Relaxed structures from a DFT study of HN(CH3)2 adsorbed on Ni/Si-terminated NiSi(010) (axes b < a < c)

They can include metastable forms and reference structures, such as a clean host or a free molecule. Learned potentials proposed many of the starting structures, and made any amorphous part.

A slab (C2H7NNi40Si40), relaxed in rev-vdW-DF2 with the first 32 atoms held:
90
Lattice="11.2008 0 0 -5.6004 10.3126 0 0 0 25" pbc="T T F"
Ni 1.742 0.04 6
Ni 7.342 0.04 6
Si -0.473 0.931 6
Si 5.128 0.931 6
Ni 1.058 2.618 6
Ni 6.659 2.618 6
Si 3.273 3.509 6
Si 8.873 3.509 6
Ni 1.742 5.196 6
Ni 7.343 5.196 6
Si -0.473 6.087 6
Si 5.128 6.087 6
Ni 1.058 7.774 6
Ni 6.659 7.774 6
Si -2.328 8.666 6
Si 3.273 8.666 6
Si 2.328 1.647 7.682
Si 7.928 1.647 7.682
Ni -1.058 2.538 7.682
Ni 4.542 2.538 7.682
Si 0.473 4.225 7.682
Si 6.073 4.225 7.682
Ni -1.742 5.117 7.682
Ni 3.858 5.117 7.682
Si -3.273 6.803 7.682
Si 2.328 6.803 7.682
Ni -1.058 7.695 7.682
Ni 4.542 7.695 7.682
Si 0.473 9.382 7.682
Si 6.073 9.382 7.682
Ni -1.742 10.273 7.682
Ni 3.858 10.273 7.682
Ni 7.349 0.048 9.344
Si -0.45 0.935 9.344
Si 8.847 3.517 9.335
Si -0.463 6.106 9.336
Ni 1.062 7.79 9.342
Ni 6.648 7.78 9.346
Si -2.343 8.674 9.34
Si 3.266 8.669 9.341
Ni 1.754 0.051 9.353
Si 5.131 0.95 9.359
Ni 1.08 2.632 9.399
Ni 6.646 2.633 9.371
Si 3.297 3.524 9.378
Ni 1.757 5.202 9.372
Ni 7.329 5.206 9.358
Si 5.118 6.076 9.373
Si 7.959 1.626 11.023
Ni -1.084 2.537 10.986
Si 0.391 4.264 10.997
Ni -1.76 5.142 10.985
Si -3.277 6.824 11.036
Si 2.343 6.811 11.031
Ni -1.082 7.711 10.996
Ni 4.533 7.696 11.018
Si 0.486 9.362 11.03
Si 6.069 9.367 11.025
Ni -1.707 10.274 11.03
Ni 3.885 10.258 11.006
Si 2.361 1.623 11.065
Ni 4.519 2.554 11.11
Si 6.085 4.217 11.074
Ni 3.89 5.123 11.133
Ni 0.995 2.672 12.483
Ni 1.639 5.266 12.532
Ni 7.397 0.041 12.569
Ni 1.727 0.06 12.573
Si -0.407 0.905 12.646
Si 5.302 0.887 12.616
Ni 6.717 2.636 12.575
Ni 7.382 5.242 12.597
Ni 1.051 7.79 12.573
Ni 6.696 7.845 12.604
Si 3.088 3.545 12.677
Si 8.828 3.489 12.657
Si -0.49 6.099 12.688
Si 5.271 6.126 12.659
Si 3.211 8.603 12.692
Si -2.366 8.657 12.686
H 4.805 3.279 14.428
N 3.778 3.369 14.545
H 3.555 1.257 14.641
H 3.981 5.446 14.945
C 3.265 2.146 15.219
H 2.169 2.203 15.256
H 2.385 4.742 15.343
C 3.471 4.571 15.368
H 3.683 2.08 16.235
H 3.804 4.404 16.403

A slab (C2H7NNi40Si40), relaxed in rev-vdW-DF2 with the first 32 atoms held:
90
Lattice="11.2008 0 0 -5.6004 10.3126 0 0 0 25" pbc="T T F"
Ni 1.742 0.04 6
Ni 7.342 0.04 6
Si -0.473 0.931 6
Si 5.128 0.931 6
Ni 1.058 2.618 6
Ni 6.659 2.618 6
Si 3.273 3.509 6
Si 8.873 3.509 6
Ni 1.742 5.196 6
Ni 7.343 5.196 6
Si -0.473 6.087 6
Si 5.128 6.087 6
Ni 1.058 7.774 6
Ni 6.659 7.774 6
Si -2.328 8.666 6
Si 3.273 8.666 6
Si 2.328 1.647 7.682
Si 7.928 1.647 7.682
Ni -1.058 2.538 7.682
Ni 4.542 2.538 7.682
Si 0.473 4.225 7.682
Si 6.073 4.225 7.682
Ni -1.742 5.117 7.682
Ni 3.858 5.117 7.682
Si -3.273 6.803 7.682
Si 2.328 6.803 7.682
Ni -1.058 7.695 7.682
Ni 4.542 7.695 7.682
Si 0.473 9.382 7.682
Si 6.073 9.382 7.682
Ni -1.742 10.273 7.682
Ni 3.858 10.273 7.682
Si -0.462 0.956 9.336
Ni 1.063 2.635 9.348
Ni 6.648 2.624 9.345
Si 3.263 3.51 9.339
Si 8.863 3.514 9.341
Ni 1.747 5.203 9.343
Si 5.154 6.092 9.341
Si 3.242 8.674 9.333
Ni 1.761 0.045 9.373
Ni 7.326 0.051 9.365
Si 5.116 0.917 9.376
Ni 7.356 5.206 9.351
Si -0.467 6.105 9.356
Ni 1.043 7.789 9.366
Ni 6.681 7.789 9.396
Si -2.3 8.679 9.381
Si 2.345 1.649 11.034
Si 7.93 1.681 11.031
Ni 4.535 2.542 11.014
Ni -1.08 2.557 11.014
Si 0.483 4.217 11.039
Si 6.073 4.214 11.023
Ni -1.707 5.114 11.016
Ni 3.884 5.1 10.994
Si 2.351 6.776 11.019
Ni 4.506 7.695 10.979
Si 5.994 9.423 10.994
Ni 3.843 10.303 10.979
Si -3.23 6.779 11.055
Ni -1.075 7.7 11.112
Si 0.48 9.365 11.077
Ni -1.706 10.274 11.142
Ni 6.582 7.813 12.447
Ni 1.661 0.094 12.54
Ni 7.383 0.096 12.572
Ni 1.058 2.633 12.572
Ni 6.7 2.698 12.604
Ni 1.795 5.199 12.575
Ni 7.328 5.228 12.578
Si 5.18 6.056 12.637
Ni 1.111 7.774 12.568
Si 3.218 8.649 12.644
Si -0.466 0.929 12.681
Si 5.264 0.991 12.658
Si 3.214 3.45 12.689
Si 8.835 3.519 12.696
Si -0.328 6.013 12.668
Si -2.516 8.666 12.687
H -1.664 7.2 14.424
H -0.006 8.878 14.543
N -2.007 8.176 14.559
H -3.958 7.486 15.012
C -0.901 8.946 15.18
H -1.202 9.999 15.263
C -3.197 8.144 15.452
H -3.606 9.16 15.532
H -0.677 8.538 16.177
H -2.9 7.774 16.444

A slab (C2H7NNi40Si40), relaxed in rev-vdW-DF2 with the first 32 atoms held:
90
Lattice="11.2008 0 0 -5.6004 10.3126 0 0 0 25" pbc="T T F"
Ni 1.742 0.04 6
Ni 7.342 0.04 6
Si -0.473 0.931 6
Si 5.128 0.931 6
Ni 1.058 2.618 6
Ni 6.659 2.618 6
Si 3.273 3.509 6
Si 8.873 3.509 6
Ni 1.742 5.196 6
Ni 7.343 5.196 6
Si -0.473 6.087 6
Si 5.128 6.087 6
Ni 1.058 7.774 6
Ni 6.659 7.774 6
Si -2.328 8.666 6
Si 3.273 8.666 6
Si 2.328 1.647 7.682
Si 7.928 1.647 7.682
Ni -1.058 2.538 7.682
Ni 4.542 2.538 7.682
Si 0.473 4.225 7.682
Si 6.073 4.225 7.682
Ni -1.742 5.117 7.682
Ni 3.858 5.117 7.682
Si -3.273 6.803 7.682
Si 2.328 6.803 7.682
Ni -1.058 7.695 7.682
Ni 4.542 7.695 7.682
Si 0.473 9.382 7.682
Si 6.073 9.382 7.682
Ni -1.742 10.273 7.682
Ni 3.858 10.273 7.682
Si -0.443 0.941 9.334
Si 8.867 3.526 9.337
Ni 1.757 5.199 9.344
Ni 7.343 5.207 9.343
Si -0.455 6.097 9.34
Si 5.139 6.092 9.337
Ni 6.657 7.787 9.347
Si 3.252 8.668 9.344
Ni 7.323 0.049 9.399
Ni 1.758 0.051 9.374
Si 5.107 0.949 9.377
Ni 1.075 2.631 9.356
Ni 6.647 2.628 9.372
Si 3.285 3.495 9.373
Ni 1.049 7.79 9.353
Si -2.326 8.683 9.361
Si 8.008 1.685 10.998
Ni -1.04 2.562 10.984
Si 0.48 4.245 11.033
Si 6.055 4.232 11.03
Ni -1.716 5.135 10.997
Ni 3.868 5.12 11.011
Si -3.288 6.78 11.033
Si 2.332 6.789 11.026
Ni -1.092 7.693 11.035
Ni 4.515 7.675 11.005
Si 6.037 9.362 11.023
Ni 3.883 10.274 10.983
Si 2.316 1.647 11.077
Ni 4.511 2.543 11.135
Si 0.439 9.356 11.064
Ni -1.719 10.295 11.109
Ni 7.406 0.091 12.484
Ni 6.762 2.69 12.534
Ni 1.68 0.062 12.571
Ni 1.018 2.669 12.601
Ni 7.345 5.208 12.574
Ni 1.707 5.265 12.604
Ni 1.074 7.795 12.572
Ni 6.599 7.776 12.566
Si -2.51 8.626 12.605
Si -0.431 0.916 12.654
Si 5.312 0.967 12.674
Si 3.135 3.549 12.672
Si 8.892 3.52 12.69
Si 5.182 6.024 12.69
Si -0.432 6.078 12.685
Si 3.207 8.636 12.652
H 3.59 0.741 14.425
N 4.619 0.806 14.541
H -0.806 9.002 14.645
H 4.467 2.889 14.935
C -0.498 9.886 15.219
H 6.045 2.147 15.336
H 0.6 9.918 15.256
C 4.955 2.002 15.361
H -0.917 9.834 16.235
H 4.617 1.848 16.396

A slab (C2H7NNi40Si40), relaxed in rev-vdW-DF2 with the first 32 atoms held:
90
Lattice="11.2008 0 0 -5.6004 10.3126 0 0 0 25" pbc="T T F"
Ni 1.742 0.04 6
Ni 7.342 0.04 6
Si -0.473 0.931 6
Si 5.128 0.931 6
Ni 1.058 2.618 6
Ni 6.659 2.618 6
Si 3.273 3.509 6
Si 8.873 3.509 6
Ni 1.742 5.196 6
Ni 7.343 5.196 6
Si -0.473 6.087 6
Si 5.128 6.087 6
Ni 1.058 7.774 6
Ni 6.659 7.774 6
Si -2.328 8.666 6
Si 3.273 8.666 6
Si 2.328 1.647 7.682
Si 7.928 1.647 7.682
Ni -1.058 2.538 7.682
Ni 4.542 2.538 7.682
Si 0.473 4.225 7.682
Si 6.073 4.225 7.682
Ni -1.742 5.117 7.682
Ni 3.858 5.117 7.682
Si -3.273 6.803 7.682
Si 2.328 6.803 7.682
Ni -1.058 7.695 7.682
Ni 4.542 7.695 7.682
Si 0.473 9.382 7.682
Si 6.073 9.382 7.682
Ni -1.742 10.273 7.682
Ni 3.858 10.273 7.682
Si -0.459 0.931 9.341
Ni 1.064 2.629 9.347
Ni 6.651 2.634 9.349
Si 8.842 3.508 9.335
Si -0.445 6.105 9.328
Ni 6.65 7.786 9.35
Si -2.339 8.674 9.344
Ni 1.744 0.049 9.354
Ni 7.341 0.064 9.376
Si 5.135 0.953 9.35
Si 3.281 3.512 9.363
Ni 1.758 5.203 9.357
Ni 7.334 5.199 9.379
Si 5.14 6.078 9.355
Ni 1.063 7.791 9.352
Si 3.264 8.679 9.351
Si 2.305 1.63 11.047
Ni -1.075 2.543 10.971
Si 0.45 4.226 11.016
Ni -1.727 5.143 10.963
Si -3.265 6.824 11.027
Si 2.349 6.79 11.04
Ni -1.082 7.707 11.018
Ni 4.535 7.692 11.016
Si 0.468 9.358 11.03
Si 6.053 9.381 11.038
Ni -1.726 10.289 11.012
Ni 3.863 10.296 11.018
Si 7.908 1.697 11.103
Ni 4.52 2.536 11.075
Si 6.114 4.135 11.113
Ni 3.896 5.112 11.052
Ni 7.364 0.039 12.555
Ni 1.721 0.07 12.588
Si 5.263 0.899 12.614
Ni 0.998 2.653 12.575
Si 3.111 3.496 12.622
Ni 1.697 5.236 12.571
Ni 7.4 5.24 12.56
Si 5.255 6.08 12.643
Ni 1.059 7.793 12.575
Ni 6.673 7.825 12.586
Si -0.425 0.9 12.673
Si 8.92 3.54 12.653
Si -0.433 6.069 12.656
Si 3.207 8.617 12.665
Si -2.396 8.662 12.674
Ni 6.75 2.656 12.841
N 6.534 2.925 14.928
H 7.005 3.833 15.018
H 4.656 3.887 14.993
H 8.357 1.918 15.301
H 4.621 2.134 15.333
H 6.89 0.927 15.504
C 5.183 3.065 15.498
C 7.324 1.923 15.675
H 5.223 3.272 16.582
H 7.322 2.139 16.757
